monoclinic ZrO2 in P21/c, F on O's site next to a vacancy of O, charge 0, spin 1/2, on the O site with 4 Zr at a mean 2.21 Å and the O site with 3 Zr at a mean 2.09 Å, about C1 symmetry, nucleus: Zr with 7 O at 2.04 to 2.29 Å, 5.81 Å from the atom with the most spin / r²SCAN on HSE06 geometries (remark: hardly checked against measurements for such a metal; much of the isotropic part may be the PAW potential's error; the isotropic part is numerically unsure by about 3 MHz; the orbital term is left out, and may be large; the isotropic part lacks core polarization; in a test radical the isotropic part was over 25% off the all-electron value) / isotropic ⁹¹Zr hyperfine coupling a -8.14 MHz